Computed values

With ωB97X-D3(BJ), we obtain for gaseous RuS⁻ (quartet, anion of: ruthenium monosulfide) a Hirshfeld charge on the Ru atom of -0.37 e, a Hirshfeld charge on the S atom of -0.63 e, a Hirshfeld spin population on the Ru atom of 2.56 and a Hirshfeld spin population on the S atom of 0.44.
Calculations on gaseous Ru(CO)2(CNMe) (name: dicarbonyl(methyl isocyanide)ruthenium) with ωB97X-D3(BJ) yield a Hirshfeld charge on the Ru atom of 0.12 e, a least positive Hirshfeld charge on one carbonyl ligand of -0.16 e, a most positive Hirshfeld charge on one carbonyl ligand of -0.10 e and a Hirshfeld charge on the methyl isocyanide ligand of 0.14 e.